HSE06-D3(BJ)//r2SCAN+rVV10 with a ωB97M-V cluster correction gives the etch step (*Ge)2GeI2 + I(g) → (*Ge)GeI3 + *Ge• (I• breaking the Ge-Ge back bond; once the site has reacted with 1 HI) on Ge(100)-(2×1) surface with every surface dimer terminated by one H per atom (1.28 nm² cell) (remark: r2SCAN+rVV10 missed its lab check on barriers; a structure isn't fully relaxed; its electronic state is in doubt; semilocal DFT tends to lower or remove radicals' barriers; the saddle may be that of another motion) a reverse activation barrier, Ea,rev of 0.27 eV.
HSE06-D3(BJ)//r2SCAN+rVV10 with a CCSD(T) cluster correction predicts that the etch step (*N)2(*NH)Ge(NH2) + HCl(g) → (*N)2(*NH)GeCl + NH3(g) (HCl replacing NH2; Ge in place of the reacting Si atom) on β-Si3N4(0001) slab capped with 6.0 NH2/nm² and 6.0 NH/nm² (1.50 nm² cell) (remark: r2SCAN+rVV10 missed its lab check on barriers; a higher saddle may lie on the way; the saddle covers only a later part of the step; the saddle covers only part of the step) has an activation energy of the reverse reaction starting from the adsorbed products of 1.38 eV.
HSE06-D3(BJ)//r2SCAN+rVV10 gives the reaction Si3H8(g) → SiH(SiH3)2* + H* (dissociative adsorption) at two neighbouring rebonded atoms at a step's foot (bare Si and bare Si) on clean silicon (001) 2×1 surface with SB steps of the rebonded type (4.73 nm² cell) (remark: r2SCAN+rVV10 missed its lab check on barriers; a structure isn't fully relaxed; other bonds change too; the steps were kept buckled, though a level form with spins is lower in some methods) a backward barrier, largest climb from a minimum to a saddle of 2.15 eV.
r2SCAN+rVV10 gives a Si DB (SiO2≡Si•) near the SiO2/strained Si0.75Ge0.25(110) interface (Si0.75Ge0.25 lattice-matched to Si) (1.4 Å into the amorphous SiO2 from interface 1, total charge 0, reaction: Si-H + HCl → Si-Cl + H2) (remark: one path at one site in one model; the products have a lower arrangement; not checked against measurements) a reverse energy barrier of 1.64 eV and a reaction energy ΔEr (EFS − EIS) of -0.37 eV.
HSE06-D3(BJ)//r2SCAN+rVV10 with a ωB97M-V cluster correction gives the etch step (*O)SiF3 + HF(g) + NH3(g) → *OH + NH3(g) + SiF4(g) (HF breaking the last Si-O back bond, with NH3 as the proton's relay; once the site has reacted with 2 HF) on a-SiO2 surface at a coverage of 4.1 F nm⁻² (at the Si that starts bonded to F at 1.56, F at 1.57, F at 1.57 and O at 1.60 Å, whose 1.60 Å bond breaks, 1.45 nm² cell) (remark: r2SCAN+rVV10 missed its lab check on barriers; a barrierless path may exist; a higher saddle may lie on the way; one patch of a glass that a learned potential made; one site of one small amorphous model; the saddle covers only a later part of the step; the saddle covers only part of the step; the surface is metastable, as it has a lower form) an activation energy of the reverse reaction starting from the adsorbed products of 0.11 eV.
rev-vdW-DF2//r2SCAN+rVV10 predicts that the etch step CF3I(g) → CF2 (on 1 Al) + F (on 1 Al) + I (on 1 Al), where the CF2 is held only through its F, with no bond from its C to the surface (CF3I breaking its C-I bond) on pristine AlN(10-10) (0.93 nm² cell) (remark: not checked against measurements; a far lower form of the product probably exists) has a reverse activation barrier of 0.55 eV.
hybrid DFT (HSE06) predicts that a near-interfacial O vacancy in the Al2O3/GaAs(001) heterostructure (As-terminated substrate) (5.9 Å into the amorphous Al2O3 from interface 1, the upper As-terminated (001) face of GaAs against Al2O3, total charge +1, reaction: H in the O vacancy → the vacancy + H on a nearby anion) (remark: one path at one site in one model; may include a change elsewhere in the stack; the products have a lower arrangement; not checked against measurements) has a reverse energy barrier of 0.94 eV and a reaction energy ΔEr (EFS − EIS) of 1.70 eV.